First-principles data

When an O atom (bonded to 2 Si at 1.60 Å with an angle of 152°; 2.6 Å from the defect's centre; 2.9 Å into the amorphous SiO2 from the SiO2/HfO2 interface nearest the channel's upper face) at interstitial O (charge 0; 1.1 Å into the amorphous SiO2 from the Si/SiO2 interface at the channel's upper face) in a stack of (001) silicon with HfO<sub>2</sub> over an interlayer of SiO<sub>2</sub> is calculated with r2SCAN ΔSCF on HSE06 geometries (remark: atoms' shifts narrowly missed their lab check; one small model of the interface; atoms move off their sites), the O 1s core-level shift (CLS) referenced to the same atom in the defect-free cell is -0.01 eV.

We ran PBEsol ΔSCF on HSE06 geometries on an O atom (bonded to 4 Hf at 2.14 to 2.31 Å; 2.3 Å from the defect's centre; 5.2 Å into the monoclinic HfO2 from the interface) at an O vacancy (charge +1; spin moment 1 μB; 5.9 Å into the monoclinic HfO2 from the interface) in a stack of monoclinic HfO2(001) on amorphous SiO2 (remark: atoms' shifts narrowly missed their lab check; one small model of the interface; the mean of any spin-split line) and found that its shift in the oxygen 1s binding energy from its average in the interior of the monoclinic HfO<sub>2</sub> in the structure without the defect is 0.67 eV.

When an O atom (neighbours Ga at 1.85 Å (which has 5 O), In at 2.09 Å (5 O), In at 2.12 Å (4 O); 2.53 Å from the defect) at an O vacancy holding one H (charge +1; as H on metal; the missing O was bonded to 2 In, 1 Ga and 1 Zn; nearest metals In at 2.0 Å, In at 2.1 Å, Ga at 2.7 Å, Zn at 2.9 Å and Zn at 3.0 Å) in a-InGaZnO (In:Ga:Zn = 3:2:1) is calculated with LAK ΔSCF on r2SCAN geometries (remark: not checked against measurements; a learned potential made the glass; without the cell's charged background, about 0.2 eV higher per unit of positive charge), the O 1s BE shift vs. mean O BE of the defect-free film is -0.24 eV.

When an O atom (bonded to 1 H at 1.01 Å, 1 Si at 1.71 Å and 1 Zr at 2.25 Å; bonded to the added H; 0.4 Å into the amorphous SiO2 from the interface) at an O vacancy with added 2 H (charge +4; 0.4 Å into the amorphous SiO2 from the interface) in a stack of orthorhombic-phase (100) Hf<sub>0.5</sub>Zr<sub>0.5</sub>O<sub>2</sub> on top of a-SiO<sub>2</sub> is calculated with PBEsol ΔSCF on HSE06 geometries (remark: atoms' shifts narrowly missed their lab check; one small model of the interface; the alloy is an ordered stand-in; the passivant doesn't stay bonded at the defect), the O 1s core-level shift (CLS) referenced to the same atom in the defect-free cell is 2.97 eV, the O 1s initial-state shift referenced to the same atom without the defect is 2.40 eV and the screening part of the defect-induced O 1s core-level shift (same atom, with vs. without the defect) is 0.57 eV.

When an O atom (in a molecule with no bond to the surface; bonded to H and Si; accepting 2 H bonds from O, donating an H bond to O) of intact adsorbed SiMe3(OH) on α-cristobalite SiO2(101) with 4.9 single silanols per nm² (coverage 0.61 per nm²) is calculated with HSE06 ΔSCF on r2SCAN+rVV10 geometries (remark: not checked against measurements), the core-level O 1s binding-energy shift (relative to O bonded to H and Si in gaseous SiMe3(OH)) is -0.07 eV.

We ran LAK ΔSCF on r2SCAN geometries on an O atom (neighbours Ga at 1.87 Å (which has 4 O), Ga at 1.93 Å (6 O), Ga at 1.94 Å (3 O); 2.72 Å from the defect) at an O vacancy with one H 3.0 Å away (charge -1; as H on metal; the missing O was bonded to 3 Ga; the metals nearest to the vacant site are Ga at 1.5 Å, Ga at 1.8 Å, Ga at 2.3 Å, Ga at 3.2 Å and Ga at 3.5 Å) in Ga<sub>2</sub>O<sub>3</sub> with an amorphous structure (remark: not checked against measurements; a learned potential made the glass; metals trap two of the electrons; without the cell's charged background, about 0.2 eV higher per unit of positive charge) and found that its O 1s BE shift vs. mean O BE of the defect-free film is -0.14 eV.

We ran LAK ΔSCF on r2SCAN geometries on an O atom (neighbours Ga at 1.93 Å (which has 6 O), Ga at 2.02 Å (5 O), In at 2.22 Å (6 O), In at 2.23 Å (6 O); 3.0 Å from the defect) at an O vacancy (charge +2; the missing O was bonded to 2 In and 1 Ga; nearest metals Ga at 2.0 Å, In at 2.2 Å, In at 2.6 Å, In at 3.0 Å and Ga at 3.4 Å) in amorphous ternary oxide containing indium and gallium in a mole ratio of 2 to 1 (remark: not checked against measurements; a learned potential made the glass; without the cell's charged background, about 0.2 eV higher per unit of positive charge) and found that its O 1s BE shift vs. mean O BE of the defect-free film is -0.06 eV.

When an O atom (in CO2; bonded to C, and to Al of the surface) of reacted CO2 (turned into CH2NO2 (with NH2 from the slab, on Al)) on AlN(0001) with 0.75 ML NH<sub>2</sub> and 0.25 ML NH<sub>3</sub> together capping every top Al atom (adsorbed at an areal density of 1.00/nm²) is calculated with r2SCAN ΔSCF on r2SCAN+rVV10 geometries (remark: not checked against measurements; the slab has an unscreened polarization field; other products may be lower), the O 1s core-electron binding energy shift (ΔCEBE) relative to O bound to C in an isolated CO<sub>2</sub> molecule is -5.30 eV, the initial-state contribution to the O 1s core-level shift relative to O bonded to C in gas-phase CO<sub>2</sub> is -2.74 eV and the final-state contribution to the O 1s core-level shift relative to O bonded to C in gas-phase CO<sub>2</sub> is -2.56 eV.